DFT results

Cs4ZnSb2 [R-3m]
functional: G0W0 with spin-orbit coupling
calculated band gap: 1.97 eV

CaCu3Ti4O12 [Im-3], bands: r2scan
functional: r2SCAN meta-GGA
width W of the frontier d bands: 0.85 eV
strongest hopping in the frontier d bands: 0.052 eV
spread of the frontier d orbitals' levels: 0.00 eV

LiCaSbSiO6 [P42/n]
functional: r2SCAN meta-GGA
volume: 9.8 Å³/atom

Sr3Pb2Ti6SnO18 [Amm2]
functional: SCAN
density: 6.09 g/cm³

Mg2ZrAlB8 [P6/mmm]
functional: r2SCAN meta-GGA
density: 3.69 g/cm³
energy above competing phases: 26 meV/atom
cohesive energy: 5.56 eV/atom
states at Fermi level: 0.13 per eV per atom

NaAlSi6O(CN2)4N6 [P21]
functional: PBE0
remark: without LO-TO splitting
top optical phonon: 2399 cm-1

BaSrV2O6 [P63/mmc]
functional: r2SCAN meta-GGA
least plasma energy over polarisations: 1.45 eV
ratio of the second-greatest to the greatest of the three principal plasma energies: 1
share of sunlight that a flat surface absorbs: 76 %
transmittance of daylight through a film 10 nm thick: 94 %
plasmonic quality −ε1/ε2 at 633 nm: 0.00
reflectance at 633 nm: 8 %

Tl2ZnSiTe4 [C2/c], temperature: 300
functional: Boltzmann equation in PET-MAD, on a structure that the potential relaxed and DFT didn't
mean width of the phonons, as a share of their frequency, at 300 K by the Boltzmann equation in a learned potential: 19.26 %